r2SCAN meta-GGA gives a (111)-oriented Co₃Ni surface in Pm3̄m, #221 (remark: on (111), next to Co) a r2SCAN energy of H₂S fragments coadsorbed on neighboring sites of -1.77 eV.

r2SCAN meta-GGA gives the (202̄1) face of breithauptite (NiSb) in P6₃/mmc, #194 (remark: on (20−21), S next to Ni and Sb, H to Ni) a r2SCAN energy of H₂S fragments coadsorbed on neighboring sites of -0.12 eV.

r2SCAN meta-GGA predicts that the (100) surface of NiBe3 in Pmma (remark: on the second side of (100), nearest to Be) has a r2SCAN energy of H₂S fragments coadsorbed on neighboring sites of -1.54 eV.

r2SCAN meta-GGA predicts that a (011)-oriented orthorhombic PdGe surface (remark: on (011), next to Ge) has a r2SCAN energy of H₂S fragments coadsorbed on neighboring sites of -0.92 eV.

r2SCAN meta-GGA predicts that a (0001)-oriented RbNa₂Pd₃P₂ surface in R3̄m, #166 (remark: on (0001), S next to Na and Rb, H to P) has a r2SCAN energy of H₂S fragments coadsorbed on neighboring sites of -1.00 eV.

r2SCAN meta-GGA predicts that a (111)-oriented L12 TiPt₃ surface (remark: on (111), nearest to Pt) has a r2SCAN energy of H₂S fragments coadsorbed on neighboring sites of -1.64 eV.